Calculated properties

Q: What does hybrid DFT (HSE06) give for InHgAsSe (space group R3m, rhombohedral)?
A: The calculated electronic band gap is 0.20 eV.